DFT results

- a free-standing (10-10) film of 6 cation layers cut from wurtzite (P63mc) AlN, 3×2 cell, bare, doped with 1 Lu for Al per 92 Å² cell, dopants in the outermost cation layer: one-shot HSE06 on r2SCAN+rVV10 orbitals and geometries (remark: the same calculation in r2SCAN+rVV10 missed its lab check) segregation energy of Lu from the film's middle, negative if favorable -1.654 eV per Lu
- unsupported (100) nanosheet comprising 6 cationic layers of orthorhombic Pca21-Hf0.5Zr0.5O2, polar axis c, Hf and Zr in alternate planes, 1×2 cell, bare, doped with 2 Lu for Hf and 1 O vacancy per 51 Å² cell, dopants in the outermost cation layer at the face with the lower vacuum level before doping: r2SCAN+rVV10 (remark: this method missed its lab check; the doped film is only metastable; includes a rearrangement of a face with the dopants in the middle) segregation energy of Lu from the film's middle, negative if favorable -0.338 eV per Lu